Calculations on the band of the bend of OH bonded to Ge (one mode per cell) at the reacting site after the step H2O(g) → OH* + H* (at the two atoms of one dimer (bare Ge and bare Ge)) on Si(001)-(2×1) slab with the remaining surface sites passivated by hydrogen (lateral cell size 2.4 nm²) with rev-vdW-DF2 (remark: the product may have lower forms) yield a harmonic vibrational frequency of 887 cm⁻¹.